1. 8-formula-unit SrHfO₃ perovskite supercell with 1 Ce substituted for Hf, stress-free, space group P-1: r2SCAN+rVV10 (remark: not checked against measurements) Hf effective coordination number 6, max. Hf displacement from ideal site 0.00 angstrom, average distance from Ce to its bonded neighbors 2.205 angstrom, shortest Ce–ligand distance 2.204 angstrom, Ce effective coordination number 6, max. Ce displacement from ideal site 0.00 angstrom
2. intermediate local minimum on the potential energy surface of the gas-phase protolysis W(NH₂)₂Cl₄ + NH₃ → W(NH₂)₃Cl₃ + HCl, singlet, whose only reacting bonds are the old H-N and the new W-N: ωB97M-V//ωB97X-D3(BJ) (remark: not checked against measurements) relative enthalpy at 298 K (vs. separated reactants) -23.9 kJ/mol